First-principles data

## intermetallic Cr3Rh4 (C2/m)
MACE-MPA-0 (machine-learned potential) results
cell volume per atom: 13 Å³/atom

## magnesium silver chloride MgAgCl3 (P21/m), (001) surface plane, 17.7 Å film
HISS results
ionization potential: 7.9 eV

## intermetallic Mg2Pd4AuBi (R-3m)
PBEsol results
remark: without LO-TO splitting
maximum zone-center phonon frequency (no LO-TO splitting): 239 cm^-1

## intermetallic Nb3W4 (R3), neutral W vacancy (site 2 of 2), 35-atom cell
r²SCAN+D3(BJ) results
electronic DOS in a window of about ±0.4 eV centered on the Fermi energy: 0.660 states/eV per atom

## BaAl2Si2 (I4/mmm), (101) surface, 16.0 Å film
PBEsol results
E_surf: 0.8 J m⁻²

## Sc2V2AsP3O16 (Cm)
PBEsol results
cell volume per atom: 11 Å³/atom

## magnesiocoulsonite (MgV2O4), Cr at the Mg position, 1 in 4
PBEsol results
remark: not the ground state
energy of substitution: 3.4 eV

## InGeTe (R-3m)
vdW-DF2 results
computed HOMO-LUMO gap: 0.000 eV

## yttrium iron germanide YFe2Ge2 (I4/mmm)
r2SCAN results
net magnetization: 0.9 Bohr magnetons per atom

## intermetallic Zr4NiCu (P4/mcc)
EAM (force field) results
lowest zone-center optical phonon frequency (negative if imaginary): 92.96 cm^-1

## Rb4OBr2 (100) surface (I4/mmm), 13.5 Å film
r²SCAN+D3(BJ) results
E_vac − E_CBM: 1.3 eV

## intermetallic NbV4Mn5 (P4/mmm)
HSE06 results
computed band gap: 0.0 eV